First-principles data

* tetragonal BaAuAlSn₂ intermetallic in #107: r²SCAN (remark: metallic, and in good metals electrons carry most of the heat) ratio of bulk modulus to shear modulus 2.15, longitudinal speed of sound 3.57 km/s, S-wave velocity VS 1.91 km/s, mean sound speed 2.14 km/s, characteristic Debye temperature Θ 214 K, minimum lattice thermal conductivity κ_min 0.46 W/m·K
* Ba2ScMoO6 in I4/mmm: r²SCAN+U shear modulus 87.8 GPa, Young modulus 222 GPa, Poisson ratio (ν) 0.27, ρ_calc 6.16 g/cm3, bulk modulus of elasticity 159 GPa, universal anisotropy index A^U 0.14
* monoclinic H8 O8 Sn1 Sr2 in #14: r²SCAN+rVV10 Sn 5s electron count per atom (filled states) 0.7, mean energy of the filled tin 5s states measured from the valence band edge -6.50 eV, Sn 5p electron count per atom (filled states) 1.0, mean energy of the filled tin 5p states measured from the valence band edge -3.97 eV, O 2p electron count per atom (filled states) 5.1, mean energy of the filled oxygen 2p states measured from the valence band edge -2.04 eV
* Tl2BaI4 in Cmmm: r²SCAN+rVV10 shifted to the HSE06 gap a-axis refractive index at 589 nm 2.23, n (E ∥ b, λ = 589 nm) 2.27, index of refraction for c-polarized light (589 nm) 2.30
* triclinic C₃H₇NO in #2: r²SCAN+rVV10 hole effective mass at 8° from the b axis 1.9 m_e, hole effective mass at 8° from the a* axis 9.2 m_e
* rhombohedral Ga₂Nb₃S₆ (gallium niobium sulfide) in #155: r²SCAN+rVV10 reflectivity at 450 nm 41 %, reflectivity at 550 nm 40 %, reflectivity at 633 nm 38 %, reflectivity at 650 nm 37 %
* cubic Tm₅Mg₂₄ intermetallic in #217: r²SCAN electronic DOS at the Fermi energy 0.60 per eV per atom
* hexagonal LiCo₆Ge₆ (lithium cobalt germanide) in #191: r²SCAN calculated energy gap 0.00 eV
* monoclinic La₂AlGe₆ (lanthanum aluminum germanide) in #12: r²SCAN principal EFG component Vzz at the La site -3.46 ×10²¹ V/m², La quadrupolar asymmetry parameter ηQ 1, La quadrupolar coupling magnitude 17.2 MHz, highest La NQR frequency 3.30 MHz, principal EFG component Vzz at the Al site -1.43 ×10²¹ V/m², Al quadrupolar asymmetry parameter ηQ 0.90
* LaRhSn in Pnma: r²SCAN bandgap calculated with spin–orbit coupling (SOC) 0.00 eV [experimental value: LaRhSn (ZrNiAl type, P-62m): band gap 0 eV (a metal, no gap)]
* monoclinic LiTi₂O₄ (lithium titanium oxide) in #10: r²SCAN+U formation energy from the elements -3.07 eV per atom
* Na4SnTe4 in P212121, 119Sn Mössbauer spectrum: r²SCAN+rVV10 Sn isomer shift relative to CaSnO₃ or SnO₂ 1.77 mm/s, quadrupole splitting (QS) at the Sn site -0.21 mm/s, principal EFG component Vzz at the Sn site 2.26 ×10²¹ V/m², Sn quadrupolar asymmetry parameter ηQ 0.93
* monoclinic Cs₃Rb₂OsO₆ (cesium rubidium osmium oxide) in #12: r²SCAN absolute local spin moment on Os including SOC 0.38 Bohr magnetons, spin contribution to the total magnetic moment with SOC 0.93 μB per formula unit
* hexagonal BaAu₂ intermetallic in #191: r²SCAN absorption cross section per unit volume of a small sphere in water from 400 to 700 nm 22 μm²/μm³, absorption cross section per unit volume of a small sphere in water from 700 to 1350 nm 11 μm²/μm³
* NiPd2Cu in P4/mmm: r²SCAN net magnetic moment μ 0.35 μB per atom
* C5H6N6S4 in P-1: r²SCAN+rVV10 average atomic basin volume of carbon from Bader analysis 7.8 Å^3, average atomic basin volume of hydrogen from Bader analysis 3.7 Å^3, average atomic basin volume of nitrogen from Bader analysis 14.8 Å^3, average atomic basin volume of sulfur from Bader analysis 23.7 Å^3